Computed values

Cs4Co2Se3SF2 (Cm) was studied in DFT-r2SCAN, where its energy of mixing from Cs2CoS2F and Cs2CoSe2F in the P-3m1 structure equals 3.599 meV/atom.

Within DFT-HSE06, Cs4Co2SeS3F2 (Cm) is found to have an energy of mixing from Cs2CoS2F and Cs2CoSe2F in the P-3m1 structure of 3.598 meV/atom.